Within harmonic transition-state theory on rev-vdW-DF2, AlH(CH3)2* → Al(CH3)2* + H* on a NiAl(110) slab (Al/Ni-terminated) with a preadsorbed Cp coverage of 3.7 nm⁻² (1.64 nm² of surface per periodic cell) (remark: this method missed its lab check on clean surfaces' barriers; an adsorbed state may be short-lived; the layer rearranges into a higher form than its reference, and a lower one may exist) is found to have a log10 of the backward rate constant in s⁻¹ (300 °C, per site at unit coverages) of 11.0.
Within harmonic transition-state theory on RPBE//rev-vdW-DF2, N2H4(ads) → NH2NH(ads) + H(ads) on Mo(110) at a CO precoverage of 12.5 nm⁻² (1.12 nm² of surface per periodic cell) is found to have a log10 of the backward rate constant in s⁻¹ (300 °C, per site at unit coverages) of -1.1.
Within harmonic transition-state theory on rev-vdW-DF2, the reaction BHOC(CH3)(CHC(CH3)(O))* → acac* + BH* on Rh(100) (acac: acetylacetonate) (remark: this method missed its lab check on barriers; a lower path, on which other bonds change too, may exist; the barrier may be far too high, as the path may not begin at the reactant's lowest pose; further bonds break past the saddle) is found to have a log10 of the backward rate constant in s⁻¹ (300 °C, per site at unit coverages) of 2.8.
Within harmonic transition-state theory on r2SCAN+rVV10//rev-vdW-DF2, the CCHCHCC* fragmentation step giving CHCHC* + C2* on a Ti5Si3(0001) slab with an Si/Ti mixed termination (remark: the same calculation in rev-vdW-DF2 missed its lab check on barriers; run without spin, with rev-vdW-DF2's change with spin added; the program warned about an electronic state; an adsorbed atom has sunk below the surface) is found to have a log10 of the backward rate constant in s⁻¹ (300 °C, per site at unit coverages) of -18.1.
Within harmonic transition-state theory on optB88-vdW//rev-vdW-DF2, the dissociation of adsorbed CH3CH2OH into adsorbed CH3CHOH and H on Cl-precovered Ir(111) (7.8 Cl atoms per nm²) (1.03 nm² of surface per periodic cell) (remark: the same calculation in rev-vdW-DF2 missed its lab check on clean surfaces' barriers; the search may have missed a lower arrangement of the layer; the barrier may be too low, as DFT didn't follow the whole path) is found to have a log10 of the backward rate constant in s⁻¹ (300 °C, per site at unit coverages) of 12.2 and a log10 of the reaction probability per collision from the gas (300 °C, if the layer doesn't block it) of -6.0.
the reaction Zr(cyclo[C(CH3)CHCCHCH])(MeCp)* → Zr(MeCp)* + cyclo[C(CH3)CHCCHCH]* on Al-terminated D023-ZrAl3(110) was studied in harmonic transition-state theory on optB88-vdW//rev-vdW-DF2 (remark: the same calculation in rev-vdW-DF2 missed its lab check on barriers; the saddle has no imaginary mode on a rigid slab; the barrier may be too low, as DFT didn't follow the whole path; DFT didn't follow the whole path), where its log10 of the backward rate constant in s⁻¹ (300 °C, per site at unit coverages) equals 4.8.
Within harmonic transition-state theory on r2SCAN+rVV10//rev-vdW-DF2, CCC(ads) → C2(ads) + C(ads) on mixed-terminated (Al/Co) CoAl(110) (remark: the same calculation in rev-vdW-DF2 missed its lab check on barriers; the program warned about an electronic state; the slab's lower magnetic state isn't used) is found to have a log10 of the backward rate constant in s⁻¹ (300 °C, per site at unit coverages) of 2.0.
Within harmonic transition-state theory on r2SCAN+rVV10//rev-vdW-DF2, the reaction Cu(CH3CH(CH2)CH3)* + H* → Cu* + CH3CH(CH3)CH3* on Al/Cu-terminated θ-CuAl2(101) (remark: the same calculation in rev-vdW-DF2 missed its lab check on barriers; the barrier may be far too high, as the path may not begin at the reactant's lowest pose; the path may not begin at the reactant's pose) is found to have a log10 of the backward rate constant in s⁻¹ (300 °C, per site at unit coverages) of 1.1.
Within harmonic transition-state theory on rev-vdW-DF2, the reaction Si3H8* + I* -> SiH3SiH2SiH2* + HI* on silicon-terminated NbSi2(10-12) precovered with 5.2 I/nm² (1.53 nm² of surface per periodic cell) (remark: this method missed its lab check on clean surfaces' barriers; the layer rearranges into a higher form than its reference, and a lower one may exist; the barrier may be too high, as the path starts above the reactants' lowest state; the surface itself rearranges) is found to have a log10 of the backward rate constant in s⁻¹ (300 °C, per site at unit coverages) of 0.9.
the dissociation of PH3* into PH2* and H* on Si-terminated hexagonal MoSi2(10-11) was studied in harmonic transition-state theory on RPBE//rev-vdW-DF2 (remark: the surface itself rearranges), where its log10 of the backward rate constant in s⁻¹ (300 °C, per site at unit coverages) equals 2.1.
Within harmonic transition-state theory on r2SCAN+rVV10//rev-vdW-DF2, the reaction Ni(tmeda)Cl* + Al(C2H5)3Cl* → Ni(tmeda)(C2H5)Cl* + Al(C2H5)2Cl* on Al-terminated Ni2Al3(10-11) (tmeda: tetramethylethylenediamine) (remark: the same calculation in rev-vdW-DF2 missed its lab check on barriers; a bond is so stretched that an adsorbate may be little more than its pieces; a pose with a barely broken bond is lower; the path may rise further; only an estimate, as no saddle converged) is found to have a log10 of the backward rate constant in s⁻¹ (300 °C, per site at unit coverages) of 9.2.
the decomposition of SiH2Cl2* to SiH2Cl* + Cl* over silicon-terminated TaSi2(10-12) with preadsorbed iodine (6.5 atoms/nm²) (1.53 nm² of surface per periodic cell) was studied in harmonic transition-state theory on optB88-vdW//rev-vdW-DF2 (remark: the same calculation in rev-vdW-DF2 missed its lab check on clean surfaces' barriers; the surface itself rearranges; an adsorbed state may be short-lived; the layer rearranges into a higher form than its reference, and a lower one may exist; the search may have missed a lower arrangement of the layer), where its log10 of the backward rate constant in s⁻¹ (300 °C, per site at unit coverages) equals 7.3.
Within harmonic transition-state theory on r2SCAN+rVV10//rev-vdW-DF2, the reaction SiH2SiH2* → 2 SiH2* on Si-terminated Mo3Si(110) precovered with 5.9 O per nm² (1.35 nm² of surface per periodic cell) (remark: the same calculation in rev-vdW-DF2 missed its lab check on clean surfaces' barriers; the layer rearranges into a higher form than its reference, and a lower one may exist; the saddle has no imaginary mode on a rigid slab) is found to have a log10 of the backward rate constant in s⁻¹ (300 °C, per site at unit coverages) of 6.6.
decomposition of SiI3OC(CH3)(CHC(CH3)(O))* into SiI2OC(CH3)(CHC(CH3)(O))* and I* on the Ni/Si termination of NiSi(010) (b < a < c axis convention) was studied in harmonic transition-state theory on rev-vdW-DF2 (remark: this method missed its lab check on barriers; the barrier may be too low, as DFT didn't follow the whole path; it probably has a faster way to split), where its log10 of the backward rate constant in s⁻¹ (300 °C, per site at unit coverages) equals -3.4 and its log10 of the reaction probability per collision from the gas (300 °C) equals 0.0.
the reaction WO2Cl2* → WO2Cl* + Cl* on Si-terminated tetragonal WSi2(112) precovered with 12.9 O per nm² (1.24 nm² cell) was studied in harmonic transition-state theory on RPBE//rev-vdW-DF2 (remark: the surface itself rearranges; the layer rearranges into a higher form than its reference, and a lower one may exist; may include a further rebuilding of the surface), where its log10 of the backward rate constant in s⁻¹ (300 °C, per site at unit coverages) equals -1.3.
Within harmonic transition-state theory on optB88-vdW//rev-vdW-DF2, the reaction Ru(cymene)(chd)* + O* → Ru(chd)* + cyclo[C(CH(CH3)2)CHCHC(CH3)(O)CHCH]* on Ru(10-11) (chd: 1,3-cyclohexadiene, cymene: p-cymene) (remark: the same calculation in rev-vdW-DF2 missed its lab check on barriers; an adsorbate's ring lies on the surface, and has nearly left its metal; the path may rise further; only an estimate, as no saddle converged) is found to have a log10 of the backward rate constant in s⁻¹ (300 °C, per site at unit coverages) of -19.7.